Computed values

[r2SCAN ΔSCF on r2SCAN+rVV10 geometries] (0001)-oriented β-Si₃N₄ with surface concentrations of 6.0 × 10¹⁴ NH₂/cm² and 6.0 × 10¹⁴ NH/cm², surface N atom (bonded to H and Si, and to Hf of the adsorbate; accepting an H bond from N; 0.1 Å above the adsorbate-free surface's top heavy atom) beside the adsorbed product of the step N-Hf(NMe2)3* + N2H4 → N-Hf(NMe2)2(NHNH2)* + HNMe2 (earlier: Hf(NMe2)4 binds at N-H and loses NMe2 as HNMe2), coverage = 0.67/nm2 (remark: its lab check passed, but had no case like this; the product may have lower forms): core-level N 1s binding energy (from the vacuum level of the adsorbate-free surface, calibrated to one measured line) = 400.30 eV, core-level N 1s binding-energy shift (relative to the substrate's own line) = -0.12 eV, initial-state part of the N 1s shift (relative to the substrate's own line) = -0.21 eV, final-state (screening) part of the N 1s shift (relative to the substrate's own line) = 0.09 eV